Simulation summary

regular zinc-oxygen bond near the interface of amorphous Al2O3 on amorphous InGaZn4O7, 0.2 Å into the amorphous Al2O3 from interface 1, total charge 0, reaction: among the atoms of Zn-O + HF, a step that breaks Zn-O, O-H, O-Al, Al-O, Al-O, Al-O, Al-O and F-H and forms Ga-O, O-Al, O-Al, O-Al, Al-O, Al-F, Al-O, Al-O, Al-O, Al-F, Al-O and O-H by HSE06 (remark: one path at one site in one model; an end point may not be fully relaxed; may include a change elsewhere in the stack; the products have a lower arrangement; not checked against measurements) → final-state energy, EFS, with the bare neutral site and HF in the gas phase as the energy zero -0.13 eV
V_O near the SiO2/Si(001) interface, 0.0 Å into the Si from interface 1, total charge 0, reaction: Si-Si + HF → Si-F + H-Si by r²SCAN+rVV10 (remark: one path at one site in one model; an end point may not be fully relaxed; the path dips below its end; not checked against measurements) → final-state energy, EFS, with the bare neutral site and HF in the gas phase as the energy zero -0.42 eV
non-defective In–O linkage near the a-SiO2/a-InGaZnO4 heterointerface (model 2), 0.4 Å into the amorphous SiO2 from interface 1, total charge 0, reaction: In-O + HF → In-F + H-O by r2SCAN (remark: one path at one site in one model; the bonds that change differ from those named; the end is hardly a minimum; not checked against measurements) → final-state energy, EFS, with the bare neutral site and HF in the gas phase as the energy zero 1.04 eV
regular Si-Si bond near the SiO2/Si0.75Ge0.25(001) interface with Si0.75Ge0.25 strained to Si, 1.6 Å into the Si0.75Ge0.25 from interface 1, total charge 0, reaction: Si-Si + HF → Si-F + H-Si by r²SCAN+rVV10 (remark: one path at one site in one model; the products have a lower arrangement; not checked against measurements) → final-state energy, EFS, with the bare neutral site and HF in the gas phase as the energy zero -0.18 eV
V_O near the interfaces of a HfO2/SiO2 bilayer on Si(001), 2.6 Å into the amorphous SiO2 from interface 1, the upper (001) face of Si against SiO2, total charge 0, reaction: among the atoms of Si-Si + HF, a step that breaks F-H and forms Hf-O, O-Hf, Si-H and Si-F by HSE06 (remark: one path at one site in one model; not checked against measurements) → final-state energy, EFS, with the bare neutral site and HF in the gas phase as the energy zero -3.29 eV